Computed values

Sr2PdZn (R3m), (11-20) surface, 6.6 Å film; DFT-r2SCAN; γ$_{surf}$ 0.66 J m⁻²